Simulation summary

r2SCAN+rVV10 predicts that C28H20N4O10 (P-1) has an average volume per atom of 9.2 Å³/atom.
r²SCAN predicts that Zr3Ru5Si2 (zirconium ruthenium silicide) (P4/mbm) has an average volume per atom of 15.8 Å³/atom.
r²SCAN gives the Co-Ni-Zn-Al compound CoNiZnAl (F-43m) an average volume per atom of 11.7 Å³/atom.
r2SCAN+rVV10 gives Rb8CrZr6Br20 (Fm-3m) an average volume per atom of 32.8 Å³/atom.
r2SCAN+rVV10 predicts that Ni2CrSe6 (nickel chromium selenide) (C2/m) has an average volume per atom of 19.9 Å³/atom.
r²SCAN predicts that RbTi5Se8 (rubidium titanium selenide) (C2/m) has an average volume per atom of 22.2 Å³/atom.
r²SCAN gives CuTeF6 (C2/c) an average volume per atom of 14.0 Å³/atom.
r²SCAN predicts that BaRh5As2 (barium rhodium arsenide) (Immm) has an average volume per atom of 17.4 Å³/atom.